Simulation summary

formula	space group	functional	net spin moment [μB per atom]
InSbBr6	C2	optB86b-vdW	0.00
HPZr	P-6m2	PBE	0.00
Hg7I2Te6	Imm2	r2SCAN	0.00
PbTa2V2O11	Cm	r2SCAN	0.00
O10P2TiW	Pc	r2SCAN+rVV10	0.00
Cs3S4Sb	I-43m	r2SCAN	0.00
Br2Cd2RbSb	P-4m2	r2SCAN+rVV10	0.00
BNaO4Ti	P-6c2	r2SCAN	0.00
Na2H(OH)	Pmmn	r2SCAN+rVV10	0.00
AlSiTe3	P-31m	r2SCAN+rVV10	0.00
AlBr4Cl4P	P-4m2	r2SCAN+D4	0.00
CuIn2	Cmce	r2SCAN	0.00